With GGA-PBEsol, we obtain for Cu on the Mn site (CuMn) in orthorhombic Mn2Co5Ni (Cmmm) (1 in 8) (remark: doubtful) an a-axis lattice constant of 6.938 Å, a lattice parameter b of 6.923 Å, a c lattice constant of 3.459 Å, an avg. dopant–NN distance (12 neighbors) of 2.465 Å and a change in cell volume per atom of 1.453 %.
With PET-OMat-S (machine-learned potential), we obtain for a neutral vacant Ti site (VTi) in rhombohedral titanium trialuminide (TiAl3) (R-3m) (36-atom cell, Ti-rich) a ΔEf of 2.15 eV.